First-principles data

Compound  Symmetry  Case  Theory  Remark  Result
electron-induced loss of a singly charged hydrogen cation from gas-phase NSi₂H₆ leaving neutral SiH₃NSiH₂ and 2 free electrons  -  parent molecule: disilylaminyl radical  B2GP-PLYP-D3(BJ)//ωB97X-D3(BJ)  not checked against measurements  thermochemical threshold energy at 0 K 15.18 eV
clean m-HfO₂(1̄11)  -  one impact of a neutral 25 eV H atom, incident along the normal, on a line that passes 0.80 Å from O 1.2 Å below the top and 1.59 Å from Hf 1.2 Å below the top, slab at 0 K, at the moment of the greatest force on the projectile  r2SCAN molecular dynamics  the slab is thin for this impact; one trajectory, not a mean  depth of the projectile (below the host's highest atom, negative above it) 8.15 Å
gaseous As(NMe2)  -  name: (dimethylamido)arsenic  r2SCAN-D4//ωB97X-D3(BJ)  the singlet is spin-contaminated, so the true gap may differ much; a ground state's spin is unsure  electronic energy of the singlet relative to the triplet 0.06 eV
InGaZnO₄ (amorphous)  -  H atom (neighbours Ga at 1.64 Å (which has 4 O), In at 2.07 Å (5 O); nearest O at 2.49 and 2.49 Å) at an O vacancy holding one H (charge 0; as H on metal; the missing O was bonded to 2 In, 1 Ga and 1 Zn; nearest metals Ga at 2.1 Å, In at 2.2 Å, Zn at 2.3 Å, In at 2.3 Å and Zn at 3.3 Å)  LAK on r2SCAN geometries  not checked against measurements; a learned potential made the glass; the structure isn't a minimum in HSE06; it may ionize in a larger cell; this form is never the stable one in HSE06  isotropic ¹H hyperfine coupling 30.1 MHz; principal ¹H hyperfine value (smallest in size) 23.9 MHz; principal ¹H hyperfine value (middle in size) 24.8 MHz; principal ¹H hyperfine value (largest in size) 41.7 MHz
uncovered (111) face of rhodium  -  N atom (bonded to 2 H and N, and to Rh of the surface; one of 2 alike) of intact adsorbed N2H4, coverage 1.01 per nm²  r2SCAN on r2SCAN+rVV10 geometries  -  Bader charge of N (ground state) -0.79 e; Bader charge of N (with the core hole, counting its charge) -1.00 e; adsorbate's gain of Bader electrons with the core hole (which overstates the charge transfer) 0.69
hexagonal B2 Zr1  P6/mmm  ruthenium at an interstitial site (Ruᵢ)  r²SCAN  not checked against measurements; may not be converged with the cell's size; it pushes an atom of B off its site  solution energy (against bulk Ru) 8.70 eV
adlayer of atomic P on Ni-terminated δ-Ni₂Si(100) (axes b < a < c)  -  1.05 nm² cell  rev-vdW-DF2  not checked against measurements; the surface itself rearranges  mean formation energy per adsorbate (11.5 per nm², against PH3(g) and H2(g)) -0.77 eV
surface vacancy on hcp Ru(101̄2)  -  ideal cut, lowest-energy termination  RPBE + transition-state theory with r2SCAN vibrations  the same calculation in r2SCAN missed its lab check on pure metals' adatoms  log10 of the defect's own diffusion coefficient in cm²/s at 300 °C (along [010]) -12.0; log10 of the surface mass-transport diffusivity δD in cm³/s at 100 °C (along [010]) -35.1; log10 of the surface mass-transport diffusivity δD in cm³/s at 300 °C (along [010]) -26.4; log10 of the surface mass-transport diffusivity δD in cm³/s at 400 °C (along [010]) -24.0
hexagonal Pt2 Si3  P6₃/mmc  r2SCAN structure  r2SCAN + Boltzmann transport with a constant mean free path  not checked against measurements  transverse orbital magnetoresistance Δρ/ρ (averaged over three axes, with field times mean free path at 100 T nm) 1.4 %; transverse orbital magnetoresistance Δρ/ρ (averaged over three axes, with field times mean free path at 1000 T nm) 33 %; longitudinal orbital magnetoresistance Δρ/ρ (averaged over three axes, with field times mean free path at 100 T nm) 0.42 %; longitudinal orbital magnetoresistance Δρ/ρ (averaged over three axes, with field times mean free path at 1000 T nm) 8.4 %
surface reaction SiCH₃* + H* → CH₄* + Si* on the Co(0001) surface  -  -  r2SCAN+rVV10//rev-vdW-DF2  the same calculation in rev-vdW-DF2 missed its lab check  activation barrier from the separately adsorbed reactants 2.32 eV
clean (110) facet of W  -  reaction Hf(MeCp)2Me(OMe) → Hf(MeCp)2(OMe)* + Me* (Hf(MeCp)2Me(OMe) = methoxo(methyl)bis(methylcyclopentadienyl)hafnium) at a full inhibitor layer of butylphosphonic acid (bound by BuPO3H2 → PC4H10O3* + ½ H2; 5.4 per nm²), less one molecule per cell,, 1.48 nm² cell  rev-vdW-DF2//r2SCAN+rVV10  not checked against measurements; from a constrained structure, not a true saddle; the inhibitors move aside, over an unknown barrier; the reference layer relaxed to a lower form  transition-state energy (relative to the separated reactants) 6.22 eV; activation barrier (from the adsorbed state) 6.80 eV; shift of the transition-state energy by the inhibitor (inhibited less uninhibited surface, each at its best site) 8.76 eV
a vacancy of O at the 180° domain wall on (010) in polar orthorhombic (Pca21) Hf0.5Zr0.5O2  -  with the tetragonal pattern kept and the polar layers in register, cations ordered in planes that alternate along c, at +1% biaxial strain across the polar axis, charge +2, defect at (0.25, 0.75, 0.25) of the non-polar parent's cell, 3-fold O site, one defect per 53 Å² of wall, wall moving with oxygen staying in its cation tetrahedron  HSE06 on r2SCAN+rVV10 geometries  not checked against measurements  barrier for the same area of wall without the defect 0.206 eV